formula  system  theory  remark  magnesium-25 quadrupole coupling constant eQV_zz/h [MHz]  site spin magnetisation (Voronoi-cell integration) [electrons]
rock-salt MgO  N-for-O substitution (N_O), charge +2, spin 1/2, about C2v symmetry, nucleus: Mg with 5 O at 2.01 to 2.11 Å and 1 N at 2.33 Å, 2.33 Å from the atom with the most spin, mean of 2 alike  r²SCAN on HSE06 geometries  this charge is never the stable one  5.10  0.020